Within rev-vdW-DF2, intermetallic MoCu₂Au₂ (P3̄m1) is found to have an average DOS within approximately ±0.2 eV of the Fermi level of 0.546 states/eV per atom.